First-principles data

We ran DFT-PBEsol on Al2PtRh (space group P4/mmm, #123) and found that its mean atomic volume is 13.7 Å3/atom. We ran DFT-PBE on NbOS (space group Cmmm, #65) (at 6 GPa) and found that its density of states within about 0.2 eV of the Fermi energy is 0.511 states/eV per atom. We ran DFT-PBE on CuIrMn2 (space group Pmmm, #47) (-2.4% uniaxial strain along [100]) and found that its density of states within about 0.4 eV of the Fermi energy is 0.729 states/eV per atom, its maximum spin magnetic moment on a single atom is 2.918 μB, its energy relative to the unstrained structure is 6.580 meV per atom and its applied uniaxial stress (σ > 0 for tension) is -6.548 GPa. We ran revPBE on Hf2N (space group P42/mnm, #136) and found that its mean atomic volume is 15.8 Å3/atom. When In4Ag2LiNaS8 (space group C2, #5) (+4.5% biaxial strain in the (001) plane) is calculated with DFT-r2SCAN, the harmonic mean of the directional hole effective masses is 0.591 m_e, the energy relative to the unstrained structure is 21.32 meV per atom and the mean in-plane stress σ_∥ (positive = tensile) is 3.079 GPa. We ran RPBE on a sheet of LaOBiS2 (+1% biaxial strain in its plane) and found that its theoretical E_gap is 0.93 eV. We ran DFT-PBE on a sheet of Zr2TiHfTe8 and found that its mean nearest-neighbour distance is 2.852 angstrom, its thickness t measured between outermost atomic centres is 3.643 angstrom, its unit-cell parameter a is 7.838 angstrom, its lattice constant b is 13.58 angstrom and its mean Ti-site bond distance (CN = 6) is 2.821 angstrom. We ran DFT-PBEsol on Co3PtPd2O6 (space group C2/m, #12) and found that its density of states within about 0.4 eV of the Fermi energy is 0.288 states/eV per atom.